According to HSE, monoclinic SnCdPb₃Te₅ (010) [Cm] (6.7 Å thin film) has an electron affinity χ of 4.1 eV.